Computed values

Q: What does binary-encounter-Bethe (BEB) theory on Hartree-Fock orbitals with an ωB97M-V threshold give for gaseous W(SiMe3)F5 (name: pentafluoro(trimethylsilyl)tungsten) (remark: not checked against measurements; Hartree-Fock's electronic state may differ from DFT's)?
A: The total electron-impact ionization cross section at 10 eV is 0.0252 Å², the total electron-impact ionization cross section at 12 eV is 0.256 Å², the total electron-impact ionization cross section at 15 eV is 0.947 Å², the total electron-impact ionization cross section at 20 eV is 3.80 Å², the total electron-impact ionization cross section at 30 eV is 10.0 Å² and the total electron-impact ionization cross section at 50 eV is 16.1 Å².

Q: What does binary-encounter-Bethe (BEB) theory on Hartree-Fock orbitals with an ωB97M-V threshold give for gaseous MoCl2(NMe2) (name: dichloro(dimethylamido)molybdenum) (remark: not checked against measurements; Hartree-Fock's electronic state may differ from DFT's)?
A: The total electron-impact ionization cross section at 10 eV is 0.175 Å², the total electron-impact ionization cross section at 12 eV is 0.580 Å², the total electron-impact ionization cross section at 15 eV is 2.45 Å², the total electron-impact ionization cross section at 20 eV is 6.48 Å², the total electron-impact ionization cross section at 30 eV is 12.2 Å² and the total electron-impact ionization cross section at 50 eV is 16.8 Å².